First-principles data

Formula	Symmetry	Case	Functional	Result
NbCuSn(010)	Pnma, #62	5.8 Å slab	HSEsol+SOC	DOS within ~0.2 eV of E_F 0.372 states/eV per atom
Hf2MoPd(110)	Fm-3m, #225	6.9 Å slab	GGA-PBEsol	calculated band gap 0.00 eV